Calculated properties

## VIr6Rh (P4/mmm), neutral vanadium-on-Ir antisite defect (next to 8 Ir, 2 Rh and 2 V), 32-site supercell
DFT-r2SCAN results
density of states within about 0.4 eV of the Fermi level: 0.848 states/eV per atom